Calculated properties

Q: What does r²SCAN give for PdPb2(100) surface [I4/mcm] (13.8 Å film)?
A: The E_vac − EF is 3.82 eV.

Q: What does GGA-PBEsol give for SrTiSn3(11-20) surface [P6_3/mmc] (10.4 Å film)?
A: The E_vac − EF is 4.14 eV.